First-principles data

Calculations on an In atom (bonded to 5 O and 1 H; to 5 O without the defect; 1.84 Å from the defect) at interstitial H (charge -1; as H on metal; nearest metals Zn at 1.7 Å, In at 1.8 Å, Ga at 3.0 Å, Zn at 3.0 Å and Ga at 3.5 Å) in amorphous InGaZnO4 (cooled at 270 K/ps) with r2SCAN meta-GGA (remark: such values missed their lab check, which had only other elements; a learned potential made the glass; usually not the lowest form at this charge) yield a quadrupole coupling constant C_Q of ¹¹⁵In of -318 MHz and an EFG tensor asymmetry of 0.80.